formula  symmetry  system  functional  remark  result  measured
CdS₂SeZn₂  I4̄m2, tetragonal  under an applied pressure of 3 GPa  MS0  -  volume 21.7 Å³ per atom  -
Hg₂SSe₃Zn₂  P3m1, trigonal  -  MACE-MPA-0 (machine-learned potential)  -  lowest optical phonon at the zone centre (negative if imaginary) 22.60 cm⁻¹  -
Al₆CaPd  P4/mmm, tetragonal  -  SG4  -  density of states within about 0.2 eV of the Fermi level 0.296 states/eV per atom; shear modulus (Hill average) 38.27 GPa; Young's modulus (Hill average) 99.19 GPa; elastic constant C11 130.3 GPa; elastic constant C12 39.92 GPa; elastic constant C13 66.72 GPa  -
CGe₃PbSi₂Sn  Cm, monoclinic  -  HISS  -  theoretical band gap 0.00 eV  -
B₂BaIrRh  I4̄m2, tetragonal  -  HSE06  -  bulk modulus 104 GPa  -
Mo₃S₆Te₂W  P3m1, trigonal  +2.4% biaxial strain parallel to (0001), zero out-of-plane strain  LDA  doubtful: the gap is so narrow that the bands may be crossed or inverted  theoretical smallest direct gap 1.000 eV  -
Ba3GeO5  P-43m  -  PBEsol  -  bulk modulus 78 GPa  -
I₄KNaTl₂  P2/m, monoclinic  -  HLE16  -  theoretical smallest direct gap 4.463 eV  -
NNd₃Si  Pm3̄m, cubic  -  MACE-MPA-0 (machine-learned potential)  -  energy of formation -0.80 eV per atom  -
Al₄AsP₂Sb  Pmm2, orthorhombic  under an applied pressure of 2 GPa  PBEsol  without LO-TO splitting  top optical phonon 415 cm⁻¹  -
Ta2WMo  P4/mmm  -  r2SCAN  -  resistivity at 300 K 6.4 μΩ cm  -
GaIn₃S₂Se₂  R3m, rhombohedral  +3% uniaxial deformation along [112̄0]  DD-RSH-CAM+SOC  -  theoretical smallest direct gap 1.507 eV  -
SeV₂  P4/nmm, tetragonal  in the Ta₂Se lattice  LDA  -  density of states within about 0.2 eV of the Fermi level 0.883 states/eV per atom  -
PdZn₂  P4/mmm, tetragonal  -  PBEsol  -  bulk modulus 107 GPa  -
AlO₄Ta  C2/c, monoclinic  -  PBEsol  -  density 8.008 g/cm³; mean distance to the nearest neighbour 1.846 Å; lattice constant a 6.346 Å; lattice constant b 10.01 Å; lattice constant c 4.708 Å; β of the conventional cell 131.1 °  AlO4Ta (alumotantite, Pbcn): density = 7.47 g/cm³
CdCu₂Se₄Si  I4̄2m, tetragonal  -  r2SCAN  -  volume 22.4 Å³ per atom  -